First-principles data

## triclinic V4MgO10 (P-1, no. 2)
HSE06 results
mean atomic volume: 12.2 Å³/atom

## cubic Cu2LiGe (Fm-3m, no. 225)
PBEsol results
calculated band gap Eg: 0.00 eV